{"compound": "Pt4PdCu4", "space_group": "I4/mmm", "method": "EAM (force field)", "lowest optical phonon at the zone centre (negative if imaginary) [cm⁻¹]": 73.89}